{"formula": "tetragonal SnCu₂MgTe₄", "sg": "I4̄, No. 82", "xc": "DFT (PBEsol)", "bulk modulus [GPa]": 49}
{"formula": "cubic NbAlPb₂O₆", "sg": "Fm3̄m, No. 225", "xc": "DFT (PBEsol)", "bulk modulus [GPa]": 185}
{"formula": "NaGaSTe", "sg": "Cc", "xc": "hybrid DFT (HSE06)", "bulk modulus [GPa]": 29}
{"formula": "BaSrTa4O12", "sg": "P2/m", "xc": "MACE-MPA-0 (machine-learned potential)", "bulk modulus [GPa]": 129}